Within SOGGA11, a neutral gallium vacancy defect (Vac_Ga) (site 3 of 6) in rhombohedral InGa6P3As4 in R3m, #160 (42-atom cell, from the pure elements) (remark: doubtful: it includes the strain energy of another functional's geometry) is found to have a defect formation energy of 3.30 eV.
Hydrogen on the oxygen site (H_O) (site 3 of 4) in monoclinic BaTeO4 in P2_1/c, #14 (1 in 32) was studied in HSE06 (remark: doubtful: a label or description may not fit the structure that was computed), where its mean dopant-site bond length (CN = 2) equals 2.098 Å.